Within r2SCAN, hexagonal LaPdGa (#189) is found to have a 400–700 nm absorption cross section per volume of a sphere in water in the small-particle limit of 19 μm²/μm³ and a 700–1350 nm absorption cross section per volume of a sphere in water in the small-particle limit of 5.6 μm²/μm³.
Within r2SCAN, tetragonal Y₂IrCu₃Ga₄ (#115) is found to have a 400–700 nm absorption cross section per volume of a sphere in water in the small-particle limit of 22 μm²/μm³ and a 700–1350 nm absorption cross section per volume of a sphere in water in the small-particle limit of 4.8 μm²/μm³.
orthorhombic Pd₆BiSb (#51) was studied in r2SCAN, where its 400–700 nm absorption cross section per volume of a sphere in water in the small-particle limit equals 19 μm²/μm³ and its 700–1350 nm absorption cross section per volume of a sphere in water in the small-particle limit equals 4.9 μm²/μm³.
Within r2SCAN, rhombohedral LaMgPd₄Sn₂ (#166) is found to have a 400–700 nm absorption cross section per volume of a sphere in water in the small-particle limit of 29 μm²/μm³ and a 700–1350 nm absorption cross section per volume of a sphere in water in the small-particle limit of 4.3 μm²/μm³.
Within r2SCAN, tetragonal ZnGa₈ (#139) is found to have a 400–700 nm absorption cross section per volume of a sphere in water in the small-particle limit of 1.7 μm²/μm³ and a 700–1350 nm absorption cross section per volume of a sphere in water in the small-particle limit of 0.59 μm²/μm³.
Within r2SCAN, orthorhombic Ca₃Mg₄Au₄ (#71) is found to have a 400–700 nm absorption cross section per volume of a sphere in water in the small-particle limit of 26 μm²/μm³ and a 700–1350 nm absorption cross section per volume of a sphere in water in the small-particle limit of 3.3 μm²/μm³.
Within r2SCAN, orthorhombic SrPtGa₂Ge (#44) is found to have a 400–700 nm absorption cross section per volume of a sphere in water in the small-particle limit of 14 μm²/μm³ and a 700–1350 nm absorption cross section per volume of a sphere in water in the small-particle limit of 6.8 μm²/μm³.
Within r2SCAN, hexagonal Sc₃PdAu₂In₃ (#189) is found to have a 400–700 nm absorption cross section per volume of a sphere in water in the small-particle limit of 14 μm²/μm³ and a 700–1350 nm absorption cross section per volume of a sphere in water in the small-particle limit of 4.3 μm²/μm³.
Within r2SCAN, tetragonal BaRh₂GeP (#107) is found to have a 400–700 nm absorption cross section per volume of a sphere in water in the small-particle limit of 18 μm²/μm³ and a 700–1350 nm absorption cross section per volume of a sphere in water in the small-particle limit of 7.3 μm²/μm³.
trigonal LiMgPd₂Al₂ (#164) was studied in r2SCAN, where its 400–700 nm absorption cross section per volume of a sphere in water in the small-particle limit equals 25 μm²/μm³ and its 700–1350 nm absorption cross section per volume of a sphere in water in the small-particle limit equals 4.1 μm²/μm³.
tetragonal MgPd₅P (#123) was studied in r2SCAN, where its 400–700 nm absorption cross section per volume of a sphere in water in the small-particle limit equals 15 μm²/μm³ and its 700–1350 nm absorption cross section per volume of a sphere in water in the small-particle limit equals 4.4 μm²/μm³.
Within r2SCAN, Mg8NiPt2 (Immm) is found to have a 400–700 nm absorption cross section per volume of a sphere in water in the small-particle limit of 20 μm²/μm³ and a 700–1350 nm absorption cross section per volume of a sphere in water in the small-particle limit of 4.2 μm²/μm³.